{"compound": "C₂NH₈Br", "space_group": "P2₁/m", "system": "germanium at the nitrogen position (GeN), 1 out of 4", "method": "r²SCAN", "total spin magnetic moment of the cell [μB]": 1, "maximum atom-resolved spin moment [μB]": 0.172}
{"compound": "LiRuBi2O6", "space_group": "P21/c", "system": "neutral O vacancy (4-fold site), 40-atom cell", "method": "r²SCAN+D3(BJ)-ATM", "remark": "not the ground state", "total spin magnetic moment of the cell [μB]": 10, "maximum atom-resolved spin moment [μB]": 1.604}
{"compound": "Rb₂MgMnF₆", "space_group": "Fm3̄m", "system": "neutral fluorine-site vacancy (VF), 40 atoms per supercell", "method": "GGA-PBEsol", "total spin magnetic moment of the cell [μB]": 19, "maximum atom-resolved spin moment [μB]": 4.350}
{"compound": "Ba2MgH6", "space_group": "Fm-3m", "system": "Ag substituting for Mg, 1 in 8", "method": "r²SCAN", "total spin magnetic moment of the cell [μB]": 1, "maximum atom-resolved spin moment [μB]": 0.263}
{"compound": "Ga₄Al₃As₇", "space_group": "P1", "system": "lead at the aluminum position (PbAl) (site 2 of 2), 1 out of 6", "method": "TASK", "remark": "doubtful: the moment doesn't fit the electron count, so bands are partly filled on this k-mesh", "total spin magnetic moment of the cell [μB]": 0.836, "maximum atom-resolved spin moment [μB]": 0.096}
{"compound": "Fe₃PtN", "space_group": "R3̄m", "system": "oxygen at the nitrogen position (ON), 1 out of 7", "method": "HSE", "total spin magnetic moment of the cell [μB]": 66.75, "maximum atom-resolved spin moment [μB]": 3.354}
{"compound": "CoCl3", "system": "neutral Co vacancy in a sheet, 32-atom cell", "method": "GGA-PBEsol", "total spin magnetic moment of the cell [μB]": 3, "maximum atom-resolved spin moment [μB]": 0.491}
{"compound": "TiSnPt₂Se₈", "system": "iron at the platinum position (FePt) (site 1 of 2) in a sheet, 1 out of 6", "method": "GGA-PBEsol", "remark": "doubtful: the moment doesn't fit the electron count, so bands are partly filled on this k-mesh", "total spin magnetic moment of the cell [μB]": 0.871, "maximum atom-resolved spin moment [μB]": 0.671}
{"compound": "NiNbGe₂", "space_group": "P4/nmm", "system": "neutral germanium-site vacancy (VGe) (4-fold site), 32 atoms per supercell", "method": "HSE", "remark": "doubtful", "total spin magnetic moment of the cell [μB]": 4.03}
{"compound": "Li₂InGaS₄", "space_group": "I4̄", "system": "tin at the indium position (SnIn), 1 out of 4", "method": "DFT-LDA", "remark": "doubtful", "total spin magnetic moment of the cell [μB]": 0.004, "maximum atom-resolved spin moment [μB]": 0.001}
{"compound": "SrWO4", "space_group": "C2/c", "system": "In substituting for W, 1 in 4", "method": "r²SCAN", "total spin magnetic moment of the cell [μB]": 3, "maximum atom-resolved spin moment [μB]": 0.806}
{"compound": "chalcopyrite CuInS2", "space_group": "I-42d", "system": "Ti substituting for Cu, 10% Ti", "method": "r²SCAN", "remark": "doubtful: the moment doesn't fit the electron count, so bands are partly filled on this k-mesh", "total spin magnetic moment of the cell [μB]": 2.037, "maximum atom-resolved spin moment [μB]": 1.414}